{"formula": "ZrVP(110)", "sg": "Pnma, no. 62", "xc": "r2SCAN", "surface energy per unit area [J/m^2]": 2.3}